Q: What does r2SCAN+U give for Cu4SiO6 (I-42d)?
A: The ΔH$_f$ is -1.37 eV per atom.

Q: What does r2SCAN+rVV10 give for YInW2N6 (Pmc21)?
A: The ΔH$_f$ is -0.77 eV per atom.

Task: estimate the r2SCAN+U result for Fe1 O5 Sc1 Ta1 (P2$_1$/c).
Answer: ΔH$_f$ -3.00 eV per atom

Q: What does r2SCANh give for C1 F1 N2 Nd1 (P$\bar{6}$m2)?
A: The ΔH$_f$ is -1.79 eV per atom.

Task: estimate the r2SCAN+rVV10 result for BeSb2 (P42/ncm).
Answer: ΔH$_f$ 0.10 eV per atom

Task: estimate the DFT (r2SCAN) result for Fe4 P2 Si2 Sr1 (P4/nmm).
Answer: ΔH$_f$ -0.53 eV per atom

Task: estimate the r2SCAN+U result for Ga1 O5 Sc2 Ti1 (Cm).
Answer: ΔH$_f$ -3.25 eV per atom

Q: What does r2SCAN+rVV10 give for Al2 F4 Se1 (P2$_1$)?
A: The ΔH$_f$ is -3.16 eV per atom.

Q: What does DFT (r2SCAN) give for ordered FeGe$_{0.2}$Si$_{0.8}$ (P$\bar{3}$m1)?
A: The ΔH$_f$ is -0.15 eV per atom.

Task: estimate the DFT (r2SCAN) result for B4 Mn2 Ta1 (Immm).
Answer: ΔH$_f$ -0.60 eV per atom

In experiments on Bi2Se3 (R-3m), the formation enthalpy is -33.9 kcal/mol (298 K, free-energy function of solid estimated, Knudsen effusion).
Q: What does r2SCAN+D4 give for Bi2Se3 (Fd-3m)?
A: The ΔH$_f$ is -0.16 eV per atom.

Q: What does hybrid DFT (HSE06) give for Bi2 O5 V1 (Pbcn)?
A: The ΔH$_f$ is -1.56 eV per atom.

Q: What does DFT (r2SCAN) give for Ba1 Bi2 Si1 (P2$_1$)?
A: The ΔH$_f$ is -0.54 eV per atom.

Q: What does DFT (r2SCAN) give for Lu3 N1 Zn1 (Pm$\bar{3}$m)?
A: The ΔH$_f$ is -0.95 eV per atom.

Task: estimate the DFT (r2SCAN) result for Co1 Cr1 Ga1 Mn1 N4 (P4/nmm).
Answer: ΔH$_f$ -0.31 eV per atom

Task: estimate the DFT (r2SCAN) result for In9B (P-1).
Answer: ΔH$_f$ 0.04 eV per atom

Q: What does r2SCAN+rVV10 give for RhInSb2 (P1)?
A: The ΔH$_f$ is -0.36 eV per atom.

Task: estimate the DFT (r2SCAN) result for Ba3 O5 Ru1 (P4/mmm).
Answer: ΔH$_f$ -2.12 eV per atom

Task: estimate the DFT (r2SCAN) result for Lu2MoO5 (C2/m).
Answer: ΔH$_f$ -3.20 eV per atom

Q: What does DFT (r2SCAN) give for chalcopyrite BeSnP$_2$?
A: The ΔH$_f$ is -0.30 eV per atom.

Q: What does r2SCAN+U+rVV10 give for F3 Fe1 O3 W1 (R3)?
A: The ΔH$_f$ is -2.39 eV per atom.

Q: What does r2SCAN+rVV10 give for Cr1 Te2 Zn1 (I$\bar{4}$2d)?
A: The ΔH$_f$ is -0.30 eV per atom.

Q: What does r2SCAN+rVV10 give for Hf4 S5 (Pm)?
A: The ΔH$_f$ is -1.75 eV per atom.

Task: estimate the r2SCAN+rVV10 result for Hf2 N4 Si1 (Pca2$_1$).
Answer: ΔH$_f$ -1.73 eV per atom